Calculated properties

## sapphire (aluminum oxide), Mg at the Al position neighboring Ca at the Al position (Mg_{Al}–Ca_{Al}), charge -1, spin 1/2, about C1 symmetry, nucleus: O with 4 Al at 1.86 to 1.98 Å, 4.93 Å from the atom with the most spin
r2SCAN on HSE06 geometries results
remark: in a test radical the isotropic part was over 25% off the all-electron value
isotropic ¹⁷O hyperfine coupling a: -4.42 MHz
axial ¹⁷O hyperfine coupling b (A∥ = a + 2b): -4.06 MHz

## rock-salt magnesia, Na at the Mg position neighboring Li at the Mg position (Na_{Mg}–Li_{Mg}), charge 0, spin 1, about C2v symmetry, nucleus: O with 6 Mg at 2.10 to 2.17 Å, 2.73 Å from the atom with the most spin, mean of 2 alike
r2SCAN on HSE06 geometries results
remark: HSE06, which gave the structure, may spread the hole too far; in a test radical the isotropic part was over 25% off the all-electron value
isotropic ¹⁷O hyperfine coupling a: -9.21 MHz
axial ¹⁷O hyperfine coupling b (A∥ = a + 2b): -10.4 MHz